Calculated properties

According to r²SCAN+rVV10, antipolar orthorhombic (Pbca) ZrO2 with Sn on 6.25% of cation sites and uncompensated O vacancies on 1.56% of O sites (fully relaxed, single Zr30Sn2O63 SQS) (remark: not checked against measurements) has an energy difference from the polar Pca2_1 phase, E − E(Pca2_1) of -7.8 meV per formula unit.
According to r2SCAN, antipolar orthorhombic (Pbca) HfO2 with Y on 12.5% of the cation sites and Ta on 12.5% of the cation sites (stress-free, one quasi-random Hf24Y4Ta4O64 cell) (remark: not checked against measurements) has an energy difference from the polar Pca2_1 phase, E − E(Pca2_1) of -11.8 meV per formula unit.
According to PBEsol, the antipolar Pbca phase of HfO2 with Lu substituted on 6.25% of the cation sites and 1.56% of the O sites vacant for charge compensation (fully relaxed, single Hf30Lu2O63 SQS) (remark: not checked against measurements) has an energy difference from the polar Pca2_1 phase, E − E(Pca2_1) of -12.6 meV per formula unit.
According to r2SCAN, the antipolar Pbca phase of ZrO2 with Yb substituted on 12.5% of the cation sites and 3.12% of the O sites vacant for charge compensation (fully relaxed, single Zr28Yb4O62 SQS) (remark: not checked against measurements) has an energy difference from the polar Pca2_1 phase, E − E(Pca2_1) of -8.8 meV per formula unit.
At the PBEsol level, the antipolar Pbca phase of HfO2 with Cd substituted on 6.25% of the cation sites and 3.12% of the O sites vacant for charge compensation (fully relaxed, single Hf30Cd2O62 SQS) (remark: not checked against measurements) shows an energy difference from the polar Pca2_1 phase, E − E(Pca2_1) of -19.3 meV per formula unit.
According to LDA, tetragonal (P42/nmc) ZrO2 with Y on 6.25% of the cation sites and Ta on 6.25% of the cation sites (stress-free, one quasi-random Zr28Y2Ta2O64 cell) (remark: the same calculation in r2SCAN+rVV10 missed its lab check) has an energy difference from the polar Pca2_1 phase, E − E(Pca2_1) of 2.9 meV per formula unit.
At the PBEsol level, monoclinic P21/c ZrO2 with 12.5% of the cation sites substituted by Nb and 3.12% left vacant for charge compensation (fully relaxed, single Zr27Nb4O64 SQS) (remark: not checked against measurements) shows an energy difference from the polar Pca2_1 phase, E − E(Pca2_1) of -60.0 meV per formula unit.
According to PBEsol, monoclinic Hf0.5Zr0.5O2 of space group P21/c doped with Y (3.12% of cation sites) and Gd (3.12% of cation sites), compensated by vacancies on 1.56% of O sites (fully relaxed, single Hf15Zr15YGdO63 SQS) (remark: not checked against measurements) has an energy difference from the polar Pca2_1 phase, E − E(Pca2_1) of -43.5 meV per formula unit.